Calculated properties

Ti₄N₅ (space group I4/m, #87), (001) slab
functional: DFT (r2SCAN)
molecular NH₃ adsorption energy (DFT, r2SCAN): -0.84 eV

Ti3V2As3 (space group P63/mcm), (0001) surface
functional: DFT (r2SCAN)
molecular NH₃ adsorption energy (DFT, r2SCAN): -0.98 eV

TaCu6Ga4Al2 (space group Immm), (010) surface
functional: DFT (r2SCAN)
molecular NH₃ adsorption energy (DFT, r2SCAN): -1.15 eV

BaTiN₂ (space group P4/nmm, #129), (001) slab
functional: DFT (r2SCAN)
molecular NH₃ adsorption energy (DFT, r2SCAN): -0.46 eV

HoNi₄In (space group P6₃mc, #186), (101̄0) slab
functional: DFT (r2SCAN)
molecular NH₃ adsorption energy (DFT, r2SCAN): -1.13 eV

La24OTe45I (space group Cm), (001) surface
functional: DFT (r2SCAN)
molecular NH₃ adsorption energy (DFT, r2SCAN): -1.09 eV

Yb₂NiCdSn₂ (space group Pmc2₁, #26), (011) slab
functional: DFT (r2SCAN)
molecular NH₃ adsorption energy (DFT, r2SCAN): -1.00 eV

Ba₄SrAs₄ (space group Cmce, #64), (001) slab
functional: DFT (r2SCAN)
molecular NH₃ adsorption energy (DFT, r2SCAN): -0.67 eV

Sc₂NSe (space group R3̄m, #166), (101̄4) slab
functional: DFT (r2SCAN)
molecular NH₃ adsorption energy (DFT, r2SCAN): -0.95 eV

Zr₃S₄ (space group Cmmm, #65), (201) slab
functional: DFT (r2SCAN)
molecular NH₃ adsorption energy (DFT, r2SCAN): -1.10 eV

Y₁₅Ga₃TeS₁₁ (space group P1, #1), (2̄31) slab
functional: DFT (r2SCAN)
molecular NH₃ adsorption energy (DFT, r2SCAN): -1.04 eV

β-FeB (space group Pnma), (210) surface
functional: DFT (r2SCAN)
molecular NH₃ adsorption energy (DFT, r2SCAN): -0.98 eV

Ba₄Zn₂O (space group I4/mmm, #139), (001) slab
functional: DFT (r2SCAN)
molecular NH₃ adsorption energy (DFT, r2SCAN): -0.56 eV

La4Au3Ge (space group Pmm2), (001) surface
functional: DFT (r2SCAN)
molecular NH₃ adsorption energy (DFT, r2SCAN): -0.74 eV

Ca₂YAu₃ (space group Cmmm, #65), (010) slab
functional: DFT (r2SCAN)
molecular NH₃ adsorption energy (DFT, r2SCAN): -0.75 eV

TiCu₆Ga₆ (space group Immm, #71), (101) slab
functional: DFT (r2SCAN)
molecular NH₃ adsorption energy (DFT, r2SCAN): -1.17 eV

GaAl₂Ge₂As₃ (space group R3m, #160), (112̄0) slab
functional: DFT (r2SCAN)
molecular NH₃ adsorption energy (DFT, r2SCAN): -1.69 eV

MnAlSi (space group P4/nmm), (111) surface
functional: DFT (r2SCAN)
molecular NH₃ adsorption energy (DFT, r2SCAN): -0.89 eV

Fe₁₃Ga₃ (space group Amm2, #38), (100) slab
functional: DFT (r2SCAN)
molecular NH₃ adsorption energy (DFT, r2SCAN): -0.61 eV

Co₄GeB (space group Pnma, #62), (001) slab
functional: DFT (r2SCAN)
molecular NH₃ adsorption energy (DFT, r2SCAN): -0.90 eV

Y₂Hf₃CN₄ (space group R3̄m, #166), (101̄10) slab
functional: DFT (r2SCAN)
molecular NH₃ adsorption energy (DFT, r2SCAN): -0.75 eV

BaSr3Ge2 (space group P21/m), (100) surface
functional: DFT (r2SCAN)
molecular NH₃ adsorption energy (DFT, r2SCAN): -0.67 eV

TiNi₁₄Si (space group C2/m, #12), (001) slab
functional: DFT (r2SCAN)
molecular NH₃ adsorption energy (DFT, r2SCAN): -1.38 eV

HfTi₅C₄N₂ (space group P3m1, #156), (011̄4) slab
functional: DFT (r2SCAN)
molecular NH₃ adsorption energy (DFT, r2SCAN): -1.03 eV

CaYHf₈C₃N₇ (space group P2/m, #10), (113) slab
functional: DFT (r2SCAN)
molecular NH₃ adsorption energy (DFT, r2SCAN): -0.91 eV

Nd₅NSe₄ (space group P1̄, #2), (103) slab
functional: DFT (r2SCAN)
molecular NH₃ adsorption energy (DFT, r2SCAN): -0.83 eV

rock-salt lanthanum monoxide, (100) slab
functional: DFT (r2SCAN)
molecular NH₃ adsorption energy (DFT, r2SCAN): -0.71 eV

ZrNb₂C₃ (space group Immm, #71), (010) slab
functional: DFT (r2SCAN)
molecular NH₃ adsorption energy (DFT, r2SCAN): -0.85 eV

ZrCoAs (space group Pnma, #62), (210) slab
functional: DFT (r2SCAN)
molecular NH₃ adsorption energy (DFT, r2SCAN): -1.27 eV

Ni₂HfGa (space group Fm3̄m, #225), (110) slab
functional: DFT (r2SCAN)
molecular NH₃ adsorption energy (DFT, r2SCAN): -1.37 eV

Fe₃Al₃Si₂ (space group P1, #1), (101̄) slab
functional: DFT (r2SCAN)
molecular NH₃ adsorption energy (DFT, r2SCAN): -1.36 eV

CaMg₆Cu₆ (space group Immm, #71), (011) slab
functional: DFT (r2SCAN)
molecular NH₃ adsorption energy (DFT, r2SCAN): -0.93 eV